First-principles data

MoN₂ (molybdenum dinitride) (space group P6₃/mmc, #194) / r²SCAN + spin-orbit coupling (remark: The undoped crystal's own electrons and holes change the coefficient by 10 μV/K or more up to 10¹⁸ per cm³ at 900 K, and the second set's often at heavier doping and lower temperature too. Those values hang on the gap, and on giving electrons and holes the same relaxation time. r2SCAN usually makes a gap too narrow. HSE06 gives these bands a gap of 1.50 eV) / undoped Seebeck coefficient with scattering by density of states (600 K): 856 μV/K / undoped Seebeck coefficient with scattering by density of states (900 K): 589 μV/K